Simulation summary

With GGA-PBEsol, we obtain for rhombohedral Y2GaTe (R-3m) a Debye temperature derived from elastic moduli of 253.4 K.
With WC, we obtain for paramontroseite VO2 (Pnma) a magnetization M of 0.33 μB per atom.